First-principles data

DD-r2SCAN run on monoclinic HfO2 [P21/c], Ba on Hf's site, net spin 0 μB at charge 0 and 1 μB at charge -1 (remark: one charge is never the lowest (negative U); from an extrapolated curve; such values missed their lab check) finished: relaxation energy in charge state 0, from the equilibrium geometry of charge state -1 = 2.64 eV, Huang–Rhys factor for lattice relaxation after the charge-state change -1 → 0, evaluated in charge state 0 = 53